{"compound": "Sr2Sc7Hf2In3C3O2", "space_group": "Pmm2", "method": "r2SCAN", "formation enthalpy [eV per atom]": -1.20}
{"compound": "CoNi2Pt", "space_group": "P4/mmm, no. 123", "method": "r2SCAN", "formation enthalpy [eV per atom]": -0.09}